| Formula | Space group | System | Method | Remark | Result | experimental value |
|---|---|---|---|---|---|---|
| ordered In₀.₅Al₀.₅N | P3m1, #156 | on the lattice of InGaN2 | GW (G₀W₀@PBE) | - | calculated minimum vertical band gap 1.743 eV | In0.5Al0.5N (alloy, wurtzite, P63mc): optical gap 2.56 eV (film, sputtered on sapphire, degenerate n-type 10^20-10^21 cm-3, Burstein-Moss shifted) |
| HfPtTe4 | P2/m | - | PBE+D3(BJ) | - | lowest zone-centre optic mode frequency (negative when imaginary) -80.05 cm⁻¹ | - |
| Ba2BiTaO6 | R-3 | - | DFT (PBE) | doubtful: it includes the strain energy of another functional's geometry | ΔE relative to Fm3̄m -14.17 meV atom⁻¹ | - |
| W₄S₃Se₄Te | Cm, #8 | +1.6% uniaxial strain along [010], other dimensions held | PET-OMAD-S+D3(BJ) (machine-learned potential) | - | E(ε) − E(0) 3.053 meV atom⁻¹; applied uniaxial stress (σ > 0 for tension) 3.288 GPa | - |